compound	space group	case	theory	density of states within about 0.4 eV of the Fermi level [states/eV per atom]
Nb4B2SnS	P-6m2	neutral S vacancy defect, 32-atom cell	HISS	0.343